DFT (PBEsol) gives ScAlN2 in R-3m, No. 166 a lowest zone-centre optic mode frequency (negative when imaginary) of 216.9 cm⁻¹. SevenNet-0 (machine-learned potential) gives PtIrGeSi in Pm, No. 6 a lowest zone-centre optic mode frequency (negative when imaginary) of 30.73 cm⁻¹. r2SCAN meta-GGA predicts that SbB4N5 in I-4, No. 82 has a lowest zone-centre optic mode frequency (negative when imaginary) of -50.95 cm⁻¹. GFN1-xTB (tight binding) gives a 2D form of WMoS3Se (uniaxial strain of +1% in the sheet plane, transverse to the shortest primitive vector) a lowest zone-centre optic mode frequency (negative when imaginary) of 103.8 cm⁻¹. DFT (PBEsol) predicts that VRh2 in I4/mmm, No. 139 has a lowest zone-centre optic mode frequency (negative when imaginary) of 112.2 cm⁻¹. r2SCAN meta-GGA predicts that GaAl2P3 in P3m1 (+0.8% uniaxial strain along [0001]) has a lowest zone-centre optic mode frequency (negative when imaginary) of 88.63 cm⁻¹. PET-OMat-S (machine-learned potential) predicts that Ta4C3P in R-3m, No. 166 has a lowest zone-centre optic mode frequency (negative when imaginary) of 68.57 cm⁻¹. MACE-MPA-0 (machine-learned potential) gives SrLiSb in P63/mmc a lowest zone-centre optic mode frequency (negative when imaginary) of 58.07 cm⁻¹. DFT (PBEsol) gives Pd5Ag2S in I4mm, No. 107 a lowest zone-centre optic mode frequency (negative when imaginary) of 58.20 cm⁻¹. PET-OMAD-S (machine-learned potential) predicts that cadmium germanium arsenide (CdGeAs2) in Amm2, No. 38 has a lowest zone-centre optic mode frequency (negative when imaginary) of 20.29 cm⁻¹. PET-MAD-S 1.6 (machine-learned potential) predicts that Hf3Ti2In3 in Immm, No. 71 has a lowest zone-centre optic mode frequency (negative when imaginary) of 73.03 cm⁻¹. PET-OMat-S (machine-learned potential) predicts that FeCo8 in I4/mmm, No. 139 has a lowest zone-centre optic mode frequency (negative when imaginary) of 161.5 cm⁻¹.